Within transition-state theory on ωB97M-V//r2SCAN+rVV10, the reaction O-H* + GaMe3 → O-GaMe2* + CH4 (GaMe3 = trimethylgallium) on amorphous HfO2 with 6.7 OH per nm² (1.19 nm² cell, gas at 10 Pa) (remark: not checked against measurements; one patch of a glass that a learned potential made) is found to have an Arrhenius activation energy of the gaseous product's desorption step, 250 °C of 0.12 eV and a base-10 logarithm of the product desorption rate constant in s⁻¹ at 250 °C of 11.5. The reaction Ru(tmm)(CO)3 → Ru(tmm)(CO)2* + CO (Ru(tmm)(CO)3 = tricarbonyl(trimethylenemethane)ruthenium) at a full inhibitor layer of butanoic acid (bound by nPrCOOH + OH* → C4H7O2* + H2O; 0.7 per nm²) on methylated a-SiO2 (SiOCH model) with 2.8 Si-CH3 and 1.4 OH per nm² (10 Pa gas pressure, 1.45 nm² cell) was studied in transition-state theory on optB88-vdW//r2SCAN+rVV10 (remark: not checked against measurements; one patch of a glass that a learned potential made; the slab may have a lower form; with estimated vibrations), where its Arrhenius activation energy of the gaseous product's desorption step, 250 °C equals 0.23 eV and its base-10 logarithm of the product desorption rate constant in s⁻¹ at 250 °C equals 11.8. Within transition-state theory on HSE06-D3(BJ)//r2SCAN+rVV10, the reaction Ru(tmm)(CO)3 → Ru(tmm)(CO)2* + CO (Ru(tmm)(CO)3 = tricarbonyl(trimethylenemethane)ruthenium) at a full inhibitor layer of acetic acid (bound by AcOH + OH* → C2H3O2* + H2O; 3.4 per nm²) on amorphous WO3 with 4.1 OH/nm² (model of the native oxide on W) (10 Pa gas pressure, 1.46 nm² cell) (remark: not checked against measurements; one patch of a glass that a learned potential made; with estimated vibrations) is found to have an Arrhenius activation energy of the gaseous product's desorption step, 250 °C of 0.29 eV and a base-10 logarithm of the product desorption rate constant in s⁻¹ at 250 °C of 11.3. Within transition-state theory on ωB97M-V//r2SCAN+rVV10, the reaction [CH3O3S]* + HfCl4 → Cl* + [CH3O3S]HfCl3 at a full inhibitor layer of methanesulfonic acid (bound by MeSO3H + NH2* → CH3SO3* + NH3; 3.4 per nm²) on amorphous Si3N4 with 4.3 NH2 and 4.3 NH per nm² (1.16 nm² cell, gas at 10 Pa) (remark: not checked against measurements; its edge-sharing tetrahedra may be unusually reactive; one patch of a glass that a learned potential made; the slab has a lower form; with estimated vibrations) is found to have an Arrhenius activation energy of the gaseous product's desorption step, 250 °C of 1.14 eV and a base-10 logarithm of the product desorption rate constant in s⁻¹ at 250 °C of 8.4. Within transition-state theory on HSE06-D3(BJ)//r2SCAN+rVV10, the reaction OH* + pyrrole → NC4H4* + H2O on amorphous Al2O3 with 7.2×10¹⁴ OH/cm² (10 Pa gas pressure, 1.11 nm² cell) (remark: not checked against measurements; one patch of a glass that a learned potential made; other bonds change too; the slab has a lower form) is found to have an Arrhenius activation energy of the gaseous product's desorption step, 250 °C of 0.90 eV and a base-10 logarithm of the product desorption rate constant in s⁻¹ at 250 °C of 7.8. Within transition-state theory on optB88-vdW//r2SCAN+rVV10, the reaction O-H* + MoOCl4 → O-MoOCl3* + HCl on amorphous TiO2 with 4.1×10¹⁴ OH/cm² (10 Pa gas pressure, 1.46 nm² cell) (remark: not checked against measurements; one patch of a glass that a learned potential made; with estimated vibrations) is found to have an Arrhenius activation energy of the gaseous product's desorption step, 250 °C of 0.42 eV and a base-10 logarithm of the product desorption rate constant in s⁻¹ at 250 °C of 11.9. Within transition-state theory on ωB97M-V//r2SCAN+rVV10, the reaction C4H12NOSi* + H2 → C4H13NOSi + H* at a full inhibitor layer of bis(dimethylamino)dimethylsilane (bound by SiMe2(NMe2)2 + H* → SiC4H12N* + C2H7N; 3.1 per nm²) on amorphous Ta2O5 with 4.7 OH per nm² (1.27 nm² cell, gas at 10 Pa) (remark: r2SCAN+rVV10 missed its lab check on layers' densities and losses; one patch of a glass that a learned potential made; the slab has a lower form; with estimated vibrations) is found to have an Arrhenius activation energy of the gaseous product's desorption step, 250 °C of 0.95 eV and a base-10 logarithm of the product desorption rate constant in s⁻¹ at 250 °C of 10.3. The reaction OH* + H2 → H* + H2O on amorphous MoO3 with 4.1 OH per nm² (a model of molybdenum's native oxide) (1.46 nm² cell, gas at 10 Pa) was studied in transition-state theory on r2SCAN+rVV10 (remark: not checked against measurements; one patch of a glass that a learned potential made; other bonds change too), where its Arrhenius activation energy of the gaseous product's desorption step, 250 °C equals 0.79 eV, its log₁₀ of the Arrhenius prefactor for desorption of the gaseous reaction product, in s⁻¹, at 250 °C equals 16.9 and its base-10 logarithm of the product desorption rate constant in s⁻¹ at 250 °C equals 9.3.